Computed values

Compound & System & Method & Remark & Result \\
\hline
reaction Sc(MeCp)3(g) + 3 Al(CH3)3(g) → Al3Sc(s) + 3 cyclo[C(CH2)CHCHCHCH](g) + 9/2 C2H4(g) + 6 H2(g) & - & ωB97M(2) with measured sublimation enthalpies and rev-vdW-DF2's formation energy of the solid & the same calculation in ωB97M-V missed its lab check & reaction enthalpy at 298 K 10.14 eV \\
silicon (100) surface in the 2×1 reconstruction with one chlorine atom at each end of every dimer & etch step (*Si)2(*SiCl)SnCl + HCl(g) → (*Si)(*SiCl)SnCl2 + *SiH (HCl breaking the Sn-Si back bond; Sn in place of the reacting Si atom), 1.18 nm² cell & r²SCAN+rVV10 & - & Sn-Cl distance at the transition state (a bond that the reaction forms) 2.66 Å; Si-H distance at the transition state (a bond that the reaction forms) 1.77 Å; scissile Cl–H bond length in the transition structure 1.56 Å; scissile Sn–Si bond length in the transition structure 2.93 Å; lower limit for the imaginary reaction-coordinate frequency of the activated complex 711 1/cm \\
amorphous Si3N4 with 4.3 NH2 and 4.3 NH per nm² & reaction N-H* + HfCl4 → N-HfCl3* + HCl (first ligand exchange), 1.16 nm² cell & rev-vdW-DF2//r²SCAN+rVV10 & not checked against measurements; its edge-sharing tetrahedra may be unusually reactive; one patch of a glass that a learned potential made & overall reaction energy, from separated reactants to separated products -0.45 eV; reaction energy to the adsorbed product state, referenced to the separated reactants, before desorption -0.82 eV; energy required to desorb the gaseous product 0.37 eV \\
gas-phase DI channel e⁻ + CrOCl → 2e⁻ + CrO⁺ + Cl & - & PBE0-D3(BJ)//ωB97X-D3(BJ) & not checked against measurements & Eth (thermochemical, 0 K) 12.48 eV \\
Si dangling bond with three O back bonds near the interface of SiO₂ on 4H-SiC{0001} polar faces & 4.6 Å into the amorphous SiO2 from interface 1, the Si face, (0001), of 4H-SiC against SiO2, total charge 0, reaction: Si-H + HCl → Si-Cl + H2 & HSE06 hybrid DFT & one path at one site in one model; an end point may not be fully relaxed; not checked against measurements & EIS − [E(neutral passivated site) + E(HCl, gas)] 0.42 eV; ETS − [E(neutral passivated site) + E(HCl, gas)] 2.05 eV; ΔE_rxn (separated reactants → separated products) -0.38 eV \\
hexagonal wurtzite ZnO(0001) surface hydroxylated with 5.6 bridge-bonded OH per nm² & reaction O-InMe2* + H2O → O-InMe(OH)* + CH4 (co-reactant's ligand exchange; following O-H* + InMe3 → O-InMe2* + CH4; the grafted In is bonded to one O and one OH of the surface), 1.08 nm² cell & ωB97M-V//r²SCAN+rVV10 & not checked against measurements; the polar slab has an unscreened field & E_ads of the unreacted molecule (negative = bound) -1.09 eV; overall reaction energy, from separated reactants to separated products -1.17 eV; reaction energy from separated reactants to separated products, best site found -1.30 eV; reaction energy to the adsorbed product state, referenced to the separated reactants, before desorption -1.47 eV; energy required to desorb the gaseous product 0.31 eV \\
gas-phase electron-impact dissociative ionization MoCl₄(OH) + e⁻ → Cl⁺ + MoCl₃(OH) + 2e⁻ & - & B2GP-PLYP-D3(BJ)//ωB97X-D3(BJ) & not checked against measurements & Eth (thermochemical, 0 K) 15.24 eV \\
aniline adsorbed on hydroxylated bixbyite Y2O3(111), with 3.1 bridging OH per nm² & coverage 0.52 per nm², intact & rev-vdW-DF2//r²SCAN+rVV10 & not checked against measurements; a bond of the surface opens & adsorption energy (negative if bound) -1.21 eV \\